formula; symmetry; measured; functional; remark; result
TlBiTe2; R-3m; -; r²SCAN+rVV10; -; "shear modulus of elasticity 20 GPa; elastic modulus 51 GPa"
La2PdIrO6; P2_1/c; -; r²SCAN; -; "largest atom-resolved magnetic moment 0.52 μB; magnetisation μ0M 0.00 T; energy by which FM order is favored over the best competing order -4 meV per magnetic atom"
LiReO4; F-43m; LiReO4 (phase not stated): density 4.61 g/cm³; r²SCAN; -; "theoretical density 2.27 g/cm^3; ΔE vs. competing phases 27 meV/atom; cohesive energy of the solid 5.38 eV per atom"
Fe2Ni2Ir; Cmcm; -; r²SCAN; -; magnetization M 1.70 Bohr magnetons per atom
WRe4OsC3; Cmc2_1; -; r²SCAN; -; calculated bandgap 0.00 eV
Mn2Co4SiAs(100) surface; P4/mmm; -; r²SCAN; -; surface energy σ 2.01 J/m^2
Zn2PdIrS5; C2; -; r²SCAN+rVV10; the magnetic order is undecided; "largest atom-resolved magnetic moment 0.29 μB; magnetisation μ0M 0.02 T; unsigned degree of spin polarisation at EF 22 %; energy by which FM order is favored over the best competing order 0.0 meV per magnetic atom"
CoMoF6; R-3; -; r²SCAN+U+rVV10; -; magnetization M 0.12 Bohr magnetons per atom